First-principles data

1. PdMgSr6 (Amm2): DFT-r2SCAN shortest Mg–Pd distance 2.66 Å, shortest Sr–Pd distance 3.19 Å, shortest Sr–Mg distance 3.46 Å, nearest-neighbour spacing d(Sr–Sr) 3.97 Å
2. Na4PaU3N8 (R-3m): DFT-r2SCAN shortest U–N distance 2.28 Å, shortest Pa–N distance 2.30 Å, shortest Na–N distance 2.69 Å
3. C7H4AgNO5 (P2_1/c): r2SCAN+rVV10 shortest O–H distance 1.02 Å, shortest C–H distance 1.08 Å, shortest O–N distance 1.22 Å, shortest C–O distance 1.25 Å, nearest-neighbour spacing d(C–C) 1.38 Å, shortest Ag–O distance 2.18 Å
4. Y3Pt2In3 (P-62m): DFT-r2SCAN shortest Y–Pt distance 2.94 Å, shortest Pt–In distance 3.02 Å